compound; symmetry; theory; mean atomic volume [Å3/atom]
C15 CaIr2; Fd-3m, no. 227; WC; 17.6